LuScO2Br2 (#99) was studied in PBE+D3(BJ), where its lattice constant a equals 3.669 Å, its lattice constant c equals 8.273 Å, its density equals 6.140 g/cm³, its mean distance to the nearest neighbour equals 2.431 Å and its mean spacing of the layers equals 8.273 Å.